AgCuSnBi (P3m1) by GGA-PBEsol → formation energy 0.03 eV per atom
Ge3Si (P3m1), -4.5% biaxial strain parallel to (0001) by PW91 → average volume per atom 21.2 Å³ per atom